DFT results

r²SCAN run on BaPCl (Cc), -1% biaxial strain in the (001) plane finished: strain-induced change in total energy = 1.123 meV atom⁻¹, mean in-plane normal stress in the tension-positive convention = -0.508 GPa
GGA-PBEsol run on rhombohedral HfSnO₄ (R-3m), under an applied pressure of 20 GPa finished: a = 3.443 angstrom, c = 17.59 angstrom, density ρ = 9.964 g/cc, average nearest-neighbor distance = 2.125 angstrom, shortest center-to-vertex distance in the Sn coordination polyhedron = 2.127 angstrom, maximum first-shell Sn–neighbour separation r_max = 2.187 angstrom
GGA-PBE run on cubic lanthanum monoselenide (LaSe) (Fm-3m), at the lattice parameters of LaS finished: electronic DOS in a window of about ±0.2 eV centered on the Fermi energy = 0.543 states/eV per atom, average electron speed at the Fermi level = 7.374 10⁵ m/s
GGA-PBEsol run on MnZn3 (Pm-3m) (remark: not the ground state) finished: transverse sound velocity v_t of the polycrystalline aggregate = 2.736 km/s, Debye temperature derived from elastic moduli = 384.6 K
GGA-PBE run on monoclinic TiVO₄ (P2₁/c), [100] axis strained uniaxially by -0.8% finished: maximum first-shell O–neighbour separation r_max = 1.987 angstrom, average transverse strain = 0.282 %
r²SCAN run on HfVNb2Si8 (Imm2) finished: electronic DOS in a window of about ±0.4 eV centered on the Fermi energy = 0.407 states/eV per atom
GGA-PBE run on trigonal GaAlN₂ (P3m1), -2.4% equibiaxial strain in (11-20), other strain components zero (remark: without LO-TO splitting) finished: highest-frequency Γ mode without LO–TO splitting = 795 1/cm
PBE+D3(BJ) run on PbSnAs2 (R3m), at 4 GPa finished: computed E_g = 0.00 eV